AlGa3P4 (Pmm2, no. 25) was studied in r²SCAN (remark: without LO-TO splitting), where its highest optical phonon frequency at Γ equals 448 cm⁻¹.
HgAg2GeSSe3 (Cm, no. 8) (+1% equibiaxial strain in (001), other strain components zero) was studied in r²SCAN (remark: without LO-TO splitting), where its highest optical phonon frequency at Γ equals 345 cm⁻¹.
Nb2SnS2Se4 (P3m1) was studied in r²SCAN+D3(BJ) (remark: without LO-TO splitting), where its highest optical phonon frequency at Γ equals 357 cm⁻¹.
Al3CuCa2 (R-3m, no. 166) was studied in MACE-MPA-0 (machine-learned potential) (remark: without LO-TO splitting), where its highest optical phonon frequency at Γ equals 287 cm⁻¹.